{"compound": "HfO2", "space_group": "Pca21", "system": "C on O's site next to a vacancy of O, charge +2, at a 3-fold site of O, C1 symmetry", "method": "DFT-r2SCAN", "C-O bond distance at the defect site [angstrom]": 1.514, "total spin magnetic moment [μB]": 0}